Relaxed structures from a DFT study of the etch step (*Ge)2(*GeI)GeI + HF(g) → (*Ge)2GeIF + *GeHI (HF breaking the Ge-Ge dimer bond) on Ge(100)-(2×1), with one I on each dimer atom

They can include metastable forms and reference structures, such as a clean host or a free molecule. Learned potentials proposed many of the starting structures, and made any amorphous part.

A slab (FGe56H17I8), relaxed in r2SCAN+rVV10 with the first 32 atoms held:
82
Lattice="11.3135 0 0 0 11.3135 0 0 0 27.5" pbc="T T F"
H 3.677 0.849 6.007
H 9.331 0.846 6
H 4.808 1.98 6.007
H 10.467 1.982 6
H 0.846 3.674 6
H 6.505 3.677 6.007
H 1.982 4.811 6
H 7.637 4.808 6.007
H 3.674 6.503 6
H 9.334 6.505 6.007
H 4.811 7.639 6
H 10.465 7.637 6.007
H 0.849 9.334 6.007
H 6.503 9.331 6
H 1.98 10.465 6.007
H 7.639 10.467 6
Ge 2.828 0 6.937
Ge 8.485 0 6.937
Ge 0 2.828 6.937
Ge 5.657 2.828 6.937
Ge 2.828 5.657 6.937
Ge 8.485 5.657 6.937
Ge 0 8.485 6.937
Ge 5.657 8.485 6.937
Ge 1.414 1.414 8.352
Ge 7.071 1.414 8.352
Ge 4.243 4.243 8.352
Ge 9.899 4.243 8.352
Ge 1.414 7.071 8.352
Ge 7.071 7.071 8.352
Ge 4.243 9.899 8.352
Ge 9.899 9.899 8.352
Ge 11.295 0.019 9.75
Ge 0.019 5.638 9.749
Ge 5.638 5.676 9.75
Ge 5.676 11.294 9.749
Ge 8.506 2.807 9.766
Ge 2.807 2.85 9.767
Ge 2.849 8.464 9.766
Ge 8.464 8.506 9.767
Ge 4.249 1.406 11.09
Ge 7.065 4.25 11.091
Ge 9.908 7.063 11.092
Ge 1.406 9.905 11.092
Ge 9.91 1.403 11.246
Ge 1.403 4.255 11.247
Ge 4.253 7.06 11.246
Ge 7.059 9.911 11.246
Ge 2.828 -0.001 12.462
Ge 5.657 2.827 12.46
Ge 8.487 5.656 12.464
Ge 0.001 8.483 12.465
Ge 8.485 0 12.702
Ge -0.001 2.829 12.702
Ge 2.827 5.659 12.703
Ge 5.655 8.486 12.702
Ge 1.504 1.371 14.006
Ge 7.026 1.502 14.007
Ge 4.284 4.15 14.004
Ge 9.814 4.289 14.011
Ge 7.164 7.032 14.006
Ge 1.371 7.161 14.015
Ge 9.943 9.809 14.006
Ge 4.152 9.944 14.009
Ge 5.182 0.475 15.207
Ge 6.137 5.177 15.19
Ge 10.839 6.134 15.214
Ge 0.471 10.841 15.203
Ge 3.401 2.253 15.324
Ge 7.915 3.398 15.32
Ge 9.06 7.915 15.326
Ge 2.253 9.064 15.325
I 10.908 0.391 17.397
I 0.376 5.275 17.419
I 5.247 6.045 17.394
I 6.052 10.924 17.402
I 3.131 2.523 17.816
I 8.168 3.142 17.819
I 8.781 8.166 17.819
I 2.518 8.799 17.82
H 7.259 5.708 19.272
F 7.554 5.796 20.149

A slab (FGe56H17I8), relaxed in r2SCAN+rVV10 with the first 32 atoms held:
82
Lattice="11.3135 0 0 0 11.3135 0 0 0 27.5" pbc="T T F"
H 3.677 0.849 6.007
H 9.331 0.846 6
H 4.808 1.98 6.007
H 10.467 1.982 6
H 0.846 3.674 6
H 6.505 3.677 6.007
H 1.982 4.811 6
H 7.637 4.808 6.007
H 3.674 6.503 6
H 9.334 6.505 6.007
H 4.811 7.639 6
H 10.465 7.637 6.007
H 0.849 9.334 6.007
H 6.503 9.331 6
H 1.98 10.465 6.007
H 7.639 10.467 6
Ge 2.828 0 6.937
Ge 8.485 0 6.937
Ge 0 2.828 6.937
Ge 5.657 2.828 6.937
Ge 2.828 5.657 6.937
Ge 8.485 5.657 6.937
Ge 0 8.485 6.937
Ge 5.657 8.485 6.937
Ge 1.414 1.414 8.352
Ge 7.071 1.414 8.352
Ge 4.243 4.243 8.352
Ge 9.899 4.243 8.352
Ge 1.414 7.071 8.352
Ge 7.071 7.071 8.352
Ge 4.243 9.899 8.352
Ge 9.899 9.899 8.352
Ge 11.295 0.019 9.749
Ge 0.018 5.638 9.749
Ge 5.638 5.676 9.749
Ge 5.675 11.295 9.749
Ge 8.505 2.808 9.766
Ge 2.807 2.85 9.766
Ge 2.849 8.464 9.766
Ge 8.464 8.506 9.766
Ge 4.248 1.408 11.09
Ge 7.064 4.251 11.093
Ge 9.905 7.064 11.092
Ge 1.406 9.906 11.092
Ge 9.91 1.405 11.244
Ge 1.402 4.255 11.245
Ge 4.254 7.061 11.245
Ge 7.059 9.911 11.245
Ge 2.827 0.001 12.462
Ge 5.655 2.83 12.462
Ge 8.484 5.658 12.466
Ge 0 8.482 12.465
Ge 8.484 0.001 12.699
Ge 11.312 2.831 12.7
Ge 2.827 5.659 12.7
Ge 5.655 8.487 12.701
Ge 1.503 1.374 14.006
Ge 7.022 1.5 14.005
Ge 4.285 4.156 14.008
Ge 9.813 4.291 14.012
Ge 7.161 7.033 14.01
Ge 1.367 7.157 14.015
Ge 9.943 9.814 14.003
Ge 4.151 9.945 14.008
Ge 5.179 0.475 15.21
Ge 6.139 5.177 15.198
Ge 10.834 6.135 15.22
Ge 0.474 10.841 15.202
Ge 3.4 2.257 15.323
Ge 7.916 3.394 15.317
Ge 9.058 7.92 15.319
Ge 2.252 9.06 15.322
I 10.92 0.383 17.402
I 0.348 5.302 17.443
I 5.271 6.026 17.416
I 6.039 10.929 17.41
I 3.123 2.533 17.814
I 8.181 3.122 17.812
I 8.773 8.19 17.81
I 2.529 8.792 17.814
H 7.306 5.69 19.256
F 7.585 5.759 20.14

A slab (FGe56H17I8), relaxed in r2SCAN+rVV10 with the first 32 atoms held:
82
Lattice="11.3135 0 0 0 11.3135 0 0 0 27.5" pbc="T T F"
H 3.677 0.849 6.007
H 9.331 0.846 6
H 4.808 1.98 6.007
H 10.467 1.982 6
H 0.846 3.674 6
H 6.505 3.677 6.007
H 1.982 4.811 6
H 7.637 4.808 6.007
H 3.674 6.503 6
H 9.334 6.505 6.007
H 4.811 7.639 6
H 10.465 7.637 6.007
H 0.849 9.334 6.007
H 6.503 9.331 6
H 1.98 10.465 6.007
H 7.639 10.467 6
Ge 2.828 0 6.937
Ge 8.485 0 6.937
Ge 0 2.828 6.937
Ge 5.657 2.828 6.937
Ge 2.828 5.657 6.937
Ge 8.485 5.657 6.937
Ge 0 8.485 6.937
Ge 5.657 8.485 6.937
Ge 1.414 1.414 8.352
Ge 7.071 1.414 8.352
Ge 4.243 4.243 8.352
Ge 9.899 4.243 8.352
Ge 1.414 7.071 8.352
Ge 7.071 7.071 8.352
Ge 4.243 9.899 8.352
Ge 9.899 9.899 8.352
Ge 0.019 5.638 9.749
Ge 5.676 11.294 9.749
Ge 11.295 0.018 9.75
Ge 2.807 2.85 9.767
Ge 8.507 2.807 9.766
Ge 5.638 5.675 9.75
Ge 2.849 8.464 9.766
Ge 8.464 8.506 9.767
Ge 4.249 1.405 11.091
Ge 7.065 4.249 11.092
Ge 9.908 7.064 11.091
Ge 1.408 9.906 11.093
Ge 9.911 1.404 11.245
Ge 1.403 4.255 11.246
Ge 4.253 7.06 11.246
Ge 7.059 9.911 11.245
Ge 2.83 -0.001 12.465
Ge 5.658 2.825 12.461
Ge 8.488 5.656 12.463
Ge 0.002 8.484 12.465
Ge 8.486 0.001 12.7
Ge 0.001 2.829 12.702
Ge 2.827 5.659 12.703
Ge 5.655 8.486 12.701
Ge 1.505 1.371 14.008
Ge 7.026 1.499 14.008
Ge 4.285 4.149 14.002
Ge 9.814 4.289 14.01
Ge 7.164 7.032 14.003
Ge 1.37 7.16 14.014
Ge 9.944 9.812 14.006
Ge 4.154 9.942 14.013
Ge 5.183 0.473 15.213
Ge 6.137 5.178 15.188
Ge 10.836 6.135 15.213
Ge 0.473 10.842 15.207
Ge 3.403 2.255 15.324
Ge 7.914 3.398 15.317
Ge 9.058 7.918 15.322
Ge 2.253 9.061 15.326
I 10.917 0.387 17.405
I 0.361 5.285 17.426
I 5.258 6.046 17.394
I 6.043 10.927 17.414
I 3.13 2.537 17.814
I 8.167 3.139 17.817
I 8.779 8.177 17.814
I 2.521 8.79 17.819
H 7.348 5.725 19.246
F 7.575 5.837 20.14

A slab (FGe56H17I8), relaxed in r2SCAN+rVV10 with the first 32 atoms held:
82
Lattice="11.3135 0 0 0 11.3135 0 0 0 27.5" pbc="T T F"
H 3.677 0.849 6.007
H 9.331 0.846 6
H 4.808 1.98 6.007
H 10.467 1.982 6
H 0.846 3.674 6
H 6.505 3.677 6.007
H 1.982 4.811 6
H 7.637 4.808 6.007
H 3.674 6.503 6
H 9.334 6.505 6.007
H 4.811 7.639 6
H 10.465 7.637 6.007
H 0.849 9.334 6.007
H 6.503 9.331 6
H 1.98 10.465 6.007
H 7.639 10.467 6
Ge 2.828 0 6.937
Ge 8.485 0 6.937
Ge 0 2.828 6.937
Ge 5.657 2.828 6.937
Ge 2.828 5.657 6.937
Ge 8.485 5.657 6.937
Ge 0 8.485 6.937
Ge 5.657 8.485 6.937
Ge 1.414 1.414 8.352
Ge 7.071 1.414 8.352
Ge 4.243 4.243 8.352
Ge 9.899 4.243 8.352
Ge 1.414 7.071 8.352
Ge 7.071 7.071 8.352
Ge 4.243 9.899 8.352
Ge 9.899 9.899 8.352
Ge 5.663 0.004 9.732
Ge 0.016 5.644 9.749
Ge 11.293 0.018 9.755
Ge 8.505 2.811 9.763
Ge 2.816 2.854 9.775
Ge 5.635 5.673 9.77
Ge 2.849 8.461 9.76
Ge 8.466 8.486 9.763
Ge 4.269 1.426 11.114
Ge 7.065 4.231 11.114
Ge 9.888 7.032 11.118
Ge 1.406 9.891 11.088
Ge 9.906 1.417 11.241
Ge 1.431 4.294 11.24
Ge 7.031 9.906 11.179
Ge 4.235 7.065 11.259
Ge 2.841 11.304 12.443
Ge 5.705 2.805 12.533
Ge 8.464 5.62 12.523
Ge 0.021 8.438 12.459
Ge 8.472 11.252 12.617
Ge 0.022 2.874 12.657
Ge 5.617 8.544 12.669
Ge 2.846 5.671 12.77
Ge 1.53 1.422 13.912
Ge 7.15 7.134 13.949
Ge 9.944 9.808 13.911
Ge 7.045 1.336 14.004
Ge 9.88 4.284 14.045
Ge 4.353 4.167 14.076
Ge 1.356 7.176 14.102
Ge 4.099 9.951 14.06
H 6.996 4.077 14.92
Ge 0.407 10.953 15.067
Ge 5.134 0.466 15.264
Ge 3.386 2.282 15.308
Ge 8.141 3.076 15.291
Ge 10.782 6.175 15.289
Ge 9.028 7.992 15.291
Ge 5.806 5.719 15.373
Ge 2.118 9.17 15.377
F 7.006 5.562 16.665
I 4.114 6.802 16.885
I 10.64 0.78 17.038
I 0.001 5.41 17.62
I 5.598 10.919 17.575
I 8.632 8.48 17.719
I 2.992 2.728 17.752
I 7.868 2.895 17.802
I 1.865 9.194 17.935

A slab (FGe56H17I8), relaxed in r2SCAN+rVV10 with the first 32 atoms held:
82
Lattice="11.3135 0 0 0 11.3135 0 0 0 27.5" pbc="T T F"
H 3.677 0.848 6.007
H 9.331 0.846 6
H 4.808 1.98 6.007
H 10.467 1.982 6
H 0.846 3.674 6
H 6.505 3.677 6.007
H 1.982 4.811 6
H 7.637 4.808 6.007
H 3.674 6.503 6
H 9.334 6.505 6.007
H 4.811 7.639 6
H 10.465 7.637 6.007
H 0.848 9.334 6.007
H 6.503 9.331 6
H 1.98 10.465 6.007
H 7.639 10.467 6
Ge 2.828 0 6.937
Ge 8.485 0 6.937
Ge 0 2.828 6.937
Ge 5.657 2.828 6.937
Ge 2.828 5.657 6.937
Ge 8.485 5.657 6.937
Ge 0 8.485 6.937
Ge 5.657 8.485 6.937
Ge 1.414 1.414 8.352
Ge 7.071 1.414 8.352
Ge 4.243 4.243 8.352
Ge 9.899 4.243 8.352
Ge 1.414 7.071 8.352
Ge 7.071 7.071 8.352
Ge 4.243 9.899 8.352
Ge 9.899 9.899 8.352
Ge 2.828 2.833 9.739
Ge 8.481 8.485 9.739
Ge 5.678 0.003 9.767
Ge 11.287 0.026 9.76
Ge 8.501 2.812 9.779
Ge 11.311 5.635 9.767
Ge 5.642 5.672 9.761
Ge 2.848 8.466 9.753
Ge 4.272 1.465 11.13
Ge 7.063 4.25 11.127
Ge 9.849 7.042 11.13
Ge 1.413 9.901 11.081
Ge 1.391 4.177 11.189
Ge 4.243 7.07 11.233
Ge 7.136 9.923 11.189
Ge 9.902 1.412 11.27
Ge 2.819 0.036 12.433
Ge 11.278 8.495 12.433
Ge 5.676 2.88 12.568
Ge 2.763 5.614 12.595
Ge 8.433 5.638 12.568
Ge 5.7 8.551 12.595
Ge 0.023 2.799 12.734
Ge 8.514 11.29 12.734
Ge 1.301 7.07 13.874
Ge 4.244 10.013 13.874
Ge 7.051 1.455 14.049
Ge 4.144 4.202 14.015
Ge 9.859 4.263 14.048
Ge 7.112 7.17 14.015
Ge 1.48 1.269 14.078
Ge 10.045 9.834 14.078
F 6.938 4.376 14.693
Ge 2.469 8.845 14.987
Ge 5.142 0.523 15.272
Ge 3.327 2.284 15.287
Ge 5.698 5.616 15.319
Ge 10.791 6.172 15.271
Ge 9.03 7.987 15.286
Ge 0.725 10.589 15.377
Ge 8.465 2.849 15.469
H 7.817 3.497 16.677
I 9.979 1.335 16.843
I 3.7 7.615 16.878
I 2.675 2.888 17.635
I 8.424 8.638 17.634
I 5.616 0.096 17.709
I 11.218 5.698 17.709
I 6.132 5.181 17.81
I 0.99 10.323 17.934
